| Compound | Space group | Method | Elastic constant C33 [GPa] | Elastic constant C44 [GPa] | Poisson's ratio (Hill average) | Longitudinal speed of sound in a polycrystal [km/s] | Transverse speed of sound in a polycrystal [km/s] | Elastic Debye temperature [K] |
|---|---|---|---|---|---|---|---|---|
| hexagonal TiPd2In | P63/mmc, No. 194 | GGA-PBEsol | 250.0 | 32.22 | 0.364 | 4.805 | 2.223 | 290.2 |
| tetragonal Ta2Pt | I4/mcm, No. 140 | GGA-PBEsol | 518.4 | 114.5 | 0.309 | 4.761 | 2.502 | 322.2 |